DFT results

PBE0@PBE predicts that the (010) surface of monoclinic zirconium(IV) oxide (10.4 Å slab) has an E_vac − E_VBM of 5.07 eV.
MS2 predicts that trigonal Ag₃LiCd₂ [P3̄m1, no. 164] (remark: doubtful: it includes the strain energy of another functional's geometry) has an E_form of -0.14 eV/atom.